DFT results

Q: What does r2SCAN with half a core hole give for an O atom (neighbours Ga at 1.89 Å (which has 6 O), In at 2.11 Å (5 O), In at 2.26 Å (4 O); 2.88 Å from the defect) at an O vacancy (charge 0; the missing O was bonded to 2 In and 1 Ga; nearest metals Ga at 1.7 Å, In at 1.9 Å, In at 2.7 Å, In at 3.5 Å and In at 3.6 Å) in InGaZnO4 with an amorphous structure (1 eV line broadening, absolute energy scale set by the measured peak of ZnO) (remark: such values missed their lab check; a learned potential made the glass)?
A: The onset energy of the oxygen K-edge NEXAFS spectrum at the 0.25 Mb level is 530.73 eV, the centre of gravity of the oxygen K-edge X-ray absorption spectrum over 528–548 eV is 538.49 eV, the energy of the 1st of 4 peaks in the oxygen K-edge X-ray absorption spectrum is 531.9 eV, the O K-edge absorption peak energy (2nd of 4 peaks) is 534.7 eV, the O K-edge XAS peak energy E_peak (3rd of 4) is 538.2 eV and the location of the 4th of 4 maxima in the O K-edge absorption cross-section is 540.4 eV.